Calculated properties

RuAl8, (100) film, about 13 Å thick ({110} on the underlying cubic axes), with Co for the outermost Al by PBEsol → DOS near EF (about ±0.2 eV) 0.779 states/eV per atom, electron spin polarization in an energy window around EF -11.54 %, largest on-site spin moment 0.700 μ_B
Nb6PdGa [Pm-3], neutral carbon interstitial (C_i), 32-atom host supercell, chemical potentials taken from the elemental phases by r2SCAN → ΔEf 0.83 eV
BaCu2P4 [Fddd], (010) face, 12.6 Å thick by N12 (remark: doubtful: it includes the strain energy of another functional's geometry) → surface energy σ 0.66 J/m2
Mg3WN4 [Pmn21], tantalum substituting for tungsten (Ta_W), 1 of 4 replaced by HSE06 (remark: doubtful: it includes the strain energy of another functional's geometry) → substitution energy 1.02 eV
monoclinic WO3 [P21/c], Sn substituting for W (site 1 of 2), 1 in 8 by LDA (remark: doubtful: the moment doesn't fit the electron count, so bands are partly filled on this k-mesh) → net spin magnetisation per cell 1.326 μ_B, largest on-site spin moment 0.104 μ_B
indium(I) sulfide (In2S) [P31m], (10-10) face, 22.8 Å thick by LDA (remark: doubtful) → WF 3.85 eV
MgCd4Se5 [I-4], (100) face, 14.4 Å thick by HISS (remark: doubtful: it includes the strain energy of another functional's geometry) → surface energy σ 0.71 J/m2
CsNaMg2Bi2 [P4mm] by PET-MAD-S 1.6+D3(BJ) (machine-learned potential) → bulk modulus 19 GPa